## BaPtSn [Pnma]
r²SCAN results
volume: 26.4 Å³/atom

## monoclinic Au<sub>3</sub>Li<sub>2</sub>Cs<sub>3</sub>Se<sub>4</sub> [P2/m]
r2SCAN+rVV10 results
volume: 31.4 Å³/atom

## monoclinic Ga<sub>3</sub>AgPd<sub>6</sub> [C2/m], spin-unpolarized
GGA-PBE results
volume: 15.4 Å³/atom

## Co2ClF5 [C2]
r2SCAN+U results
volume: 13.7 Å³/atom

## hexagonal MoVC<sub>2</sub> [P6<sub>3</sub>/mmc]
r²SCAN results
volume: 9.9 Å³/atom

## tetragonal CsF<sub>2</sub> [I4/mmm]
r²SCAN results
volume: 23.0 Å³/atom

## Sr2Lu2S5 [C2/m]
r2SCAN+rVV10 results
volume: 24.6 Å³/atom

## Tl2Sn3Se4 [Cm]
r²SCAN results
volume: 29.3 Å³/atom